- Mo/1H-MoSe₂ monolayer with one upper-face Se monovacancy (one Mo atom, no substrate), adsorbed from below: r2SCAN+rVV10 (remark: this method missed its lab check) h above the central plane of the sheet -3.26 Å